Calculated properties

- hexagonal molybdenum phosphide, at 4 GPa: DFT (PBE) density of states within about 0.2 eV of the Fermi level 0.395 states/eV per atom, mean Fermi velocity 6.137 10⁵ m/s